First-principles data

H–Si(111) (one H on each surface Si), ordered monolayer of the alkene C6H12 (Si-H* + R-CH=CH2 → Si-CH2CH2R*, R = butyl), 3.91 molecules/nm², 2 per cell by optB88-vdW on rev-vdW-DF2 geometries (remark: this kind of calculation missed its lab check; such changes were mostly too negative) -> WF shift vs. uncoated substrate (flat-band vacuum-level step) -0.73 eV
gas-phase reaction MoO(OH)4 → MoO(OH)3 + OH by ωB97M(2)//PBE0-D3(BJ) (remark: not checked against measurements) -> BDE at 298 K 306.0 kJ/mol
reactant complex of the gas-phase abstraction Cu(iPr-amd) + OH → Cu(CH3CH(CH2)NC(CH3)NCH(CH3)CH3) + H2O, doublet; iPr-amd: N,N'-diisopropylacetamidinate by PW6B95-D3(BJ)//ωB97X-D3(BJ) (remark: not checked against measurements) -> H(298 K) − ΣH(free reactants, 298 K) -285.9 kJ/mol
4H-SiC (P63mc), vacancy of C next to a vacancy of C, on the hexagonal site of C and the quasi-cubic site of C, net spin 0 μB at charge +2 and 1 μB at charge +1 by HISS (remark: such values missed their lab check) -> lattice relaxation energy in charge state +2, starting from the relaxed structure of charge state +1 0.60 eV, Huang–Rhys factor S for relaxation in charge state +2 from the geometry of charge state +1 13, effective phonon energy at charge +2, +2/+1 configuration coordinate 42 meV, lattice relaxation energy in charge state +1, starting from the relaxed structure of charge state +2 0.61 eV, Huang–Rhys factor S for relaxation in charge state +1 from the geometry of charge state +2 12, effective phonon energy at charge +1, +2/+1 configuration coordinate 44 meV